First-principles data

crystal; space group; system; functional; ¹⁷O Fermi contact term [MHz]; anisotropic ¹⁷O hyperfine coupling constant b (A∥ = a + 2b) [MHz]; ¹⁷O NQCC [MHz]; net unpaired spin inside the atomic Voronoi polyhedron [electrons]
quartz (SiO2); No. 154; oxygen vacancy defect paired with fluorine replacing oxygen, charge 0, spin 1/2, about C1 symmetry, nucleus: O with 2 Si at 1.61 to 1.62 Å, 3.41 Å from the atom with the most spin; DD-PBE0 on HSE06 geometries; -32.0; -2.38; -5.50; 0.018